First-principles data

SrHf3As4 in P63/mmc by r²SCAN => cell volume per atom 21.9 A^3/atom
CuBe$_2$ in Fd$\bar{3}$m by r²SCAN => cell volume per atom 8.8 A^3/atom
Y2PdGa in Amm2 by r²SCAN => cell volume per atom 23.1 A^3/atom
Cs$_3$ScNp$_2$Se$_6$ in C2/m by r2SCAN+rVV10 => cell volume per atom 32.2 A^3/atom